Simulation summary

## InGa4AsSb4 (R3m), neutral Ga interstitial, 30-atom cell
rMS-RPBEl results
near-Fermi-level density of states (DOS, window half-width ≈ 0.4 eV): 0.154 states/eV per atom

## titanium telluride (Ti3Te4) (C2/m), (110)-oriented surface, 10.7 Å film
r2SCAN results
specific surface energy: 0.65 J/m2

## BiIn3Sb2Te9 (Cm), sheet, 1 layer
rVV10 results
remark: doubtful
electron affinity (EA): 5.06 eV

## Pb3CdSeTe3 (Amm2), (010)-oriented surface, 17.6 Å film
HISS results
remark: doubtful: it includes the strain energy of another functional's geometry
specific surface energy: 0.33 J/m2

## scandium nickel germanide (Sc3Ni4Ge4) (Immm)
r2SCAN results
lattice parameter a: 3.890 Å
lattice constant b: 6.573 Å
c: 12.84 Å

## hafnium titanium niobium nitride (HfTi2NbN4) (P4mm), neutral missing titanium atom (site 1 of 2), 32-atom cell
optPBE-vdW results
near-Fermi-level density of states (DOS, window half-width ≈ 0.4 eV): 0.399 states/eV per atom

## yttrium gold oxide (YAuO2) (R-3m)
MACE-MPA-0 (machine-learned potential) results
isotropic shear modulus μ (Hill approximation): 33.91 GPa
polycrystalline Young's modulus (Hill): 92.83 GPa
single-crystal elastic constant C11: 175.5 GPa
single-crystal elastic constant C12: 79.05 GPa
single-crystal elastic constant C13: 83.16 GPa
single-crystal elastic constant C33: 226.4 GPa

## B-Ta2O5 (C2/c), (001)-oriented surface, 8.0 Å film
HSE06 results
valence band maximum below the vacuum level: 9.46 eV